Calculated properties

Crystal; Case; Theory; Remark; Mean length of the stretching bonds [Å]
a-SiO2 surface at a coverage of 4.1 OH/nm²; band of the symmetric C-H stretch of CH3 bonded to N (3 modes per cell) at the reacting site before the step O-H* + O-Hf(NEtMe)3* → (O)2Hf(NEtMe)2* + HNEtMe (earlier: Hf(NEtMe)4 binds at O-H and loses NEtMe as HNEtMe), 1.5 nm² cell; rev-vdW-DF2; one small patch, and a learned potential made the glass; 1.109